DFT results

When Al on Sn's site in NaSn2(PO4)3 (R-3c) (in the growth that favours it most) is calculated with r²SCAN with HSE06 band edges (remark: further charges may be stable), the E$_{f}$(q = 0, E$_{F}$ = E$_{VBM}$) is 1.29 eV and the E$_{f}$(q = -1, E$_{F}$ = E$_{VBM}$) is 3.04 eV.

When the (20-1) surface of AgMo6Te6 (C2/m) (ending in Te over Te and Mo) is calculated with r²SCAN+rVV10, the Δz of surface Te (positive away from the slab center) is 0.01 angstrom.

When a (100) slab of TiPrNaO$_{4}$ (P4/nmm) (terminated by TiPrNaO4 over TiPrNaO4) is calculated with r2SCAN, the Δz of surface Na (positive away from the slab center) is -0.28 angstrom, the Δz of surface Pr (positive away from the slab center) is -0.23 angstrom and the Δz of surface Ti (positive away from the slab center) is -0.05 angstrom.

We ran r²SCAN+rVV10 with HSE06 band edges on the point defect $\mathrm{Te_{Sb}}$ in ordered Sb$_{2}$Se$_{0.75}$S$_{2.25}$ (P-1) (Wyckoff 2i, at 0.05 0.47 0.35 in direct coordinates) and found that its ZPL (e⁻ capture at q = 0) is 1.11 eV, its lattice reorganization energy λ (e⁻ capture, initial q = 0) is 0.89 eV, its mean phonon energy of the q → q − 1 electron-capture transition with q = 0 is 15 meV, its lower limit of the Huang-Rhys parameter for electron capture at q = 0 is 60.7 and its classical barrier for nonradiative electron capture in the 0 charge state is 0.01 eV.

We ran HSE06 on the $\mathrm{P_{Se}}$-$\mathrm{Ta_{W}}$ associate in 2H-tungsten(IV) selenide (P6$_{3}$/mmc) and found that its pairing energy (Fermi level at the valence band maximum, positive if bound) is 0.03 eV, its pairing energy (Fermi level in the middle of the gap, positive if bound) is -0.65 eV, its pairing energy (Fermi level at the conduction band minimum, positive if bound) is -0.65 eV and its pairing energy (neutral pair from neutral constituents, positive if bound) is 0.03 eV.

When migration of the magnesium interstitial in magnesium difluoride (MgF$_{2}$) (I4$_{1}$/amd) (ion charge: 2, path: the easiest) is calculated with r²SCAN on a learned potential's paths, the diffusion barrier is 0.60 eV.

When a (0001) slab of Ga$_{2}$Mn$_{3}$Ho$_{3}$Si (P-62m) (terminated by Ho$_{3}$Si over Mn$_{3}$Ga$_{2}$) is calculated with r2SCAN, the workfunction is 3.49 eV.

When the $\mathrm{O_{C}}$-$\mathrm{S_{C}}$ associate in cubic diamond (carbon) is calculated with HSE06 (remark: O_C–S_C(0) has rearranged away from the named sites), the pairing energy (Fermi level in the middle of the gap, positive if bound) is 4.79 eV and the pairing energy (neutral pair from neutral constituents, positive if bound) is 5.90 eV.

We ran HSE06 on the (100) surface of HgZn3Te4 (Pmn21) (ending in Te over 2 Zn, from the bulk band edges) and found that its electron affinity (EA) is 3.78 eV.

We ran r2SCAN on a (011) slab of Al$_{4}$Tb (Imma) (terminated by a half-occupied layer of Al over Tb) and found that its Δz of surface Al (positive away from the slab center) is -0.67 angstrom.

When Br on O's site in Rb2(OH)Br (P21/m) is calculated with DD-RSH-CAM, the transition level ε(+1/0) measured from the VBM is 5.23 eV, the donor ionization energy (+1/0) is 2.41 eV, the acceptor ionization energy (0/-1) is 5.58 eV and the transition level ε(0/-1) measured down from the CBM is 2.06 eV.

When the point defect $\mathrm{V_{As}}$ in PtSi$_{3}$As$_{2}$ (P1) (1a (0.94, 0.56, 0.59)) is calculated with r²SCAN with HSE06 band edges (remark: further charges may be stable), the number of unpaired electrons (q = 0) is 1 and the number of unpaired electrons (q = -1) is 0.00.

We ran r2SCAN on a (0001) slab of molybdenum triboride (MoB$_{3}$) (R-3m) (terminated by a half-occupied layer of Mo over 3 B) and found that its Δz of surface Mo (positive away from the slab center) is -0.21 angstrom.

When In on Ga's site next to In on Ga's site in β-Ga2O3 (C2/m) is calculated with HSE06, the pairing energy ($\mathrm{In_{Ga}}^{×}$ + $\mathrm{In_{Ga}}^{×}$ → ($\mathrm{In_{Ga}}$–$\mathrm{In_{Ga}}$)$^{×}$, positive if bound) is 0.01 eV.

When the point defect $\mathrm{O_{P}}$ in fibrous red elemental phosphorus (Wyckoff 2i, at 0.04 0.1 0.35 in direct coordinates) is calculated with r²SCAN+rVV10 with HSE06 band edges, the ZPL position for hole capture by a center of charge -1 is 1.50 eV, the E$_{rel}$ (h⁺ capture at q = -1) is 0.11 eV, the mean phonon energy ħω for hole capture at q = -1 is 32 meV, the classical energy barrier for hole capture by multiphonon emission at charge -1 is 4.22 eV, the photoluminescence peak energy for radiative recombination of a valence-band hole with the defect in charge state -1 is 1.39 eV and the emission bandwidth at 300 K for hole capture by a center of charge -1 is 0.19 eV.

When the (11-20) surface of Sc3Ru3Ge2B (P-62m) (ending in Sc over 2 Ru and, on the other side, ending in Ru over 2 Sc and Ge2B) is calculated with r2SCAN, the average surface energy of the two slab faces is 2.30 J/m² and the tensile surface stress averaged over both faces and all in-plane directions is 2.8 N/m.

We ran HSE06 on V on As's site in monoclinic As2Se3 (P21/c) (site 4e at 0.11 0.18 0.49) and found that its transition level ε(+1/0) measured from the VBM is 0.21 eV, its donor ionization energy (+1/0) is 1.79 eV, its acceptor ionization energy (0/-1) is 1.26 eV and its transition level ε(0/-1) measured down from the CBM is 0.74 eV.

We ran r2SCAN on TaYN$_{2}$ (Pnma) and found that its cell volume per atom is 12.5 A^3/atom.

We ran r²SCAN with HSE06 band edges on the point defect $\mathrm{F_{C}}$ in tetraboron carbide (B$_{4}$C) (Cm) (Wyckoff 2a (0.82, 0, 0.7), at the chemical potential limit that most favors the defect) (remark: further charges may be stable) and found that its formation energy (E$_{F}$ = E$_{g}$/2) is 4.75 eV.

We ran r²SCAN with HSE06 band edges on the point defect $\mathrm{F_{O}}$ in Mo$_{2}$ZnO$_{7}$ (P2$_{1}$) (Wyckoff 2a (0.25, 0.79, 0.41), at the chemical potential limit that most favors the defect) and found that its formation energy (E$_{F}$ = E$_{g}$/2) is 0.20 eV.

When a (110) slab of AlAg$_{2}$BS$_{4}$ (I-4) (terminated by S over AgAl, from the bulk band edges) is calculated with HSE06, the ionization energy is 6.51 eV.

When the point defect $\mathrm{I_{Te}}$ in ScSiTe$_{3}$ (P-31m) (at the defect's most favorable μ limit) is calculated with r²SCAN+rVV10 with HSE06 band edges, the E$_{f}$(q = +1, E$_{F}$ = E$_{VBM}$) is 0.24 eV and the E$_{f}$(q = 0, E$_{F}$ = E$_{VBM}$) is 1.43 eV.

We ran r2SCAN on a (100) slab of half-Heusler RhScTe (terminated by a half-occupied layer of Rh over ScTe, from the bulk band edges) and found that its electron affinity (EA) is 2.87 eV.

We ran HSE06 on the point defect $\mathrm{F_{O}}$ in minrecordite (CaZnC$_{2}$O$_{6}$) (remark: further charges may be stable) and found that its transition level ε(+1/-1) measured from the VBM is 3.98 eV and its transition level ε(+1/-1) measured down from the CBM is 2.20 eV.

When a (100) slab of TiCaN$_{2}$ (Pmmn) (terminated by TiCaN2 over TiCaN2) is calculated with r2SCAN, the scalar surface stress ½ Tr f (positive if tensile) is 2.2 N/m.

When the point defect $\mathrm{Ge_{Se}}$ in β-germanium(IV) selenide (P2$_{1}$/c) (4e site at (0.17, 0.02, 0.19), most favorable growth conditions for the defect) is calculated with r²SCAN+rVV10 with HSE06 band edges, the E$_{f}$(q = +2, E$_{F}$ = E$_{VBM}$) is 0.53 eV, the E$_{f}$(q = +1, E$_{F}$ = E$_{VBM}$) is 1.21 eV, the E$_{f}$(q = 0, E$_{F}$ = E$_{VBM}$) is 1.37 eV, the E$_{f}$(q = -1, E$_{F}$ = E$_{VBM}$) is 2.85 eV and the E$_{f}$(q = -2, E$_{F}$ = E$_{VBM}$) is 4.64 eV.

We ran r2SCAN on the neutral point defect $\mathrm{V_{In}}$ in silver indium tungsten oxide (AgInW$_{2}$O$_{8}$) (P2/c) (indium chemical potential at its upper limit) and found that its defect formation enthalpy ΔH$_{f}$ is 6.23 eV.

We ran r2SCAN on the rhombohedral AuCrS₂(011̄5) surface (R3̄m) (terminated by half a plane of Au, with S beneath) and found that its Δz of surface Au (positive away from the slab center) is -1.23 angstrom.

We ran r2SCAN on the (001) surface of ZrRh4Zn2Ga (P4/mmm) (ending in ZnGa over 2 Rh and, on the other side, ending in 2 Rh over ZrZn) and found that its average surface energy of the two slab faces is 2.29 J/m² and its tensile surface stress averaged over both faces and all in-plane directions is 0.4 N/m.

When a (001) slab of nickel tantalate (NiTa$_{2}$O$_{6}$) (P4$_{2}$/mnm) (terminated by a half-occupied layer of NiO$_{2}$ over TaO$_{2}$) is calculated with r²SCAN+U, the computed surface band gap is 3.08 eV.

When a single tin impurity atom in GaAu$_{3}$Ca (Pa-3) is calculated with r2SCAN (remark: it replaces Ga; with a chemical potential of -0.59 eV for the replaced atom), the E$_{sol}$ relative to the pure solute element is -0.09 eV.

When the point defect $\mathrm{Pr_{Ca}}$ in NbAl$_{3}$Ca$_{3}$Si$_{2}$O$_{14}$ (P321) is calculated with r²SCAN with HSE06 band edges (remark: further charges may be stable), the ZPL position for hole capture by a center of charge 0 is 4.24 eV, the E$_{rel}$ (h⁺ capture at q = 0) is 1.20 eV, the mean phonon energy ħω for hole capture at q = 0 is 72 meV, the lower bound to the Huang-Rhys S factor for hole capture at a centre in charge state 0 is 16.7, the classical energy barrier for hole capture by multiphonon emission at charge 0 is 1.94 eV and the photoluminescence peak energy for radiative recombination of a valence-band hole with the defect in charge state 0 is 3.04 eV.